alpha-Al₂O₃ (R3̄c), C_O–Zn_Al pair, charge +2, spin 1/2, about C1 symmetry, nucleus: O with 1 C at 1.42 Å and 3 Al at 1.90 to 2.16 Å, 1.42 Å from the atom with the most spin
functional: DD-PBE0 on HSE06 geometries
isotropic ¹⁷O hyperfine coupling a: -10.5 MHz
axial ¹⁷O hyperfine coupling b (A∥ = a + 2b): -13.9 MHz
quadrupole coupling eQVzz/h of ¹⁷O: -7.86 MHz
net spin on the atom (in its Voronoi cell): 0.072 electrons

monoclinic HfO2 (P21/c), In on Hf's site next to Si on Hf's site, charge 0, spin 1/2, about C1 symmetry, nucleus: O with 1 Si at 1.73 Å and 1 Hf at 2.22 Å, with the most spin
functional: DD-PBE0 on HSE06 geometries
remark: a lower, rearranged state exists
isotropic ¹⁷O hyperfine coupling a: -65.5 MHz
axial ¹⁷O hyperfine coupling b (A∥ = a + 2b): -82.6 MHz
quadrupole coupling eQVzz/h of ¹⁷O: 8.36 MHz
net spin on the atom (in its Voronoi cell): 0.505 electrons